DFT results

HfN$_6$NbTi$_2$Zr$_2$ (Amm2) by PBEsol -> atomic volume 10.8 A^3/atom
Hf$_4$ZrS$_{10}$ (hafnium zirconium sulfide) (C2/m), freestanding sheet, 2 layers by PBE+D3(BJ) -> E$_{vac}$ − E$_{CBM}$ 5.25 eV
MoSeTe$_3$W (P3m1), neutral W-on-Mo antisite defect, 24-atom cell by rev-vdW-DF2 -> average outward breathing displacement of the defect's nearest neighbours 0.000 angstrom, maximum host-atom displacement 0.010 angstrom
Ga$_2$InSb$_3$ (gallium indium antimonide) (P3m1), (11$\bar{2}$0) slab, 8.8 Å film by PBEsol -> E$_{vac}$ − E$_{CBM}$ 3.99 eV
Pd$_2$Pt$_4$Ge$_3$ (palladium platinum germanide) (Amm2) by MS2 -> N(E) within ~0.4 eV of E$_F$ 0.219 states/eV per atom
MnZnO$_3$ (manganese zinc oxide) (R32) by LDA -> highest spin moment of any atom 2.724 μ_B
PbSnTe$_2$ (lead tin telluride) (R$\bar{3}$m), (11$\bar{2}$0) slab, 9.0 Å film by r²SCAN -> E$_{vac}$ − E$_{VBM}$ 4.67 eV
Hf$_2$TaC$_3$ (hafnium tantalum carbide) (C2/m), (100) slab, 20.4 Å film by PET-OMAD-S (machine-learned potential) -> E$_{surf}$ 1.86 J/m^2
Mg4I5Br3 (Cm) by r²SCAN+rVV10 -> calculated energy band gap 4.25 eV
In$_2$Ga$_2$AlAs$_5$ (indium gallium aluminum arsenide) (Cm) by HSE06@PBE -> calculated largest E$_g$ near the Fermi energy 0.952 eV, calculated E$_{gap}$ (HOMO-LUMO) 0.952 eV
AgSn$_2$ intermetallic (Fm$\bar{3}$m), Al-for-Sn substitution, 1 in 16 by rev-vdW-DF2 (remark: doubtful: it includes the strain energy of another functional's geometry) -> substitution energy E$_{sub}$ 0.18 eV
FeB (iron boride), film, in (001) orientation,, about 8 Å thick, with Co for the outermost Fe by revPBE -> vacuum work function 4.82 eV